Calculated properties

Formula & Symmetry & Functional & Result \\
\hline
Co5Ni5Pt2 & C2/m, no. 12 & DFT-r2SCAN & avg. Bader charge (Co) 0.27 e; avg. Bader charge (Ni) -0.01 e; avg. Bader charge (Pt) -0.64 e \\
C8H11N7O5 & P-1, no. 2 & r2SCAN+rVV10 & 2p-projected electron count per N site in the occupied bands 2.9; band center ε_2p − E_VBM of occupied N states -5.04 eV \\
AlNi3Sc3 & Cmcm, no. 63 & DFT-r2SCAN & plasma frequency 3.33 eV; Fermi velocity v_F (rms) 3.51 ×10⁵ m/s; figure of merit ρ_0λ 16.8 ×10⁻¹⁶ Ω m²; minimum plasma frequency 2.15 eV; max. plasma freq. 4.87 eV; electrical resistivity times electron mean free path (ρ·λ) for transport along the best axis 8.34 ×10⁻¹⁶ Ω m² \\
Ti8FeRh3 & P4/mmm & DFT-r2SCAN & local magnetic moment on Fe 0.89 μB \\
C24H12Br2O6 & P-1, no. 2 & r2SCAN+rVV10 & 4p-projected electron count per Br site in the occupied bands 5.0; band center ε_4p − E_VBM of occupied Br states -3.14 eV \\
Li3O6Rh2Tl & C2/m, no. 12 & r2SCAN shifted to the HSE06 gap & n(0) 2.38; electronic part of the relative permittivity (ε_el) 5.68; refractive index at a wavelength of 589 nm 2.52; Δn (long-wavelength limit) 0.364; Δn at 589 nm 0.460; V_d 12 \\
AsH36Li3N12Se4 & I-43m, no. 217 & r2SCAN+rVV10 & m*_DOS (electrons) 8.8 mₑ; effective density of states in the conduction band at room temperature 6.5e+20 cm^-3; energy offset of the second conduction band from the first 1.21 eV; valence-band density-of-states effective mass 44 mₑ; effective density of states for holes at room temperature 7.4e+21 cm^-3; energy offset between the first and second valence bands 0.00 eV \\
cubic perovskite CaO3Ti & - & r2SCAN + spin-orbit coupling & valence-band spin-orbit splitting Δ_SO 0.019 eV; VB spin splitting 0.00 meV; k-linear spin-splitting coefficient of the valence band 0.00 eV Å; conduction-band spin-orbit splitting Δ_SO 0.028 eV; conduction-band spin splitting 0.00 meV \\